Computed values

Task: estimate the DFT (r2SCAN) result for Cs2SnF3Br [I4mm].
Answer: volume 30 Å³/atom

Task: estimate the hybrid DFT (HSE06) result for Al<sub>4</sub>N<sub>2</sub>PAs [I-42m, no. 121].
Answer: volume 15 Å³/atom

Task: estimate the BEEF-vdW result for Ru<sub>3</sub>Al<sub>2</sub>Si [P4/mmm, no. 123].
Answer: volume 13 Å³/atom

Q: What does DFT (r2SCAN) give for Mo2Ge [P4/nmm]?
A: The volume is 16 Å³/atom.

Task: estimate the DFT (PBEsol) result for AgYScAl [F-43m, no. 216].
Answer: volume 21 Å³/atom

Task: estimate the r²SCAN+rVV10 result for CsK3Pb4O6 [R3].
Answer: volume 22 Å³/atom

Q: What does mBEEF give for SrBa<sub>3</sub>S<sub>4</sub> [P4/mmm, no. 123]?
A: The volume is 32 Å³/atom.

Task: estimate the WC result for Ti<sub>2</sub>AgAl<sub>8</sub> [P4/mmm, no. 123].
Answer: volume 16 Å³/atom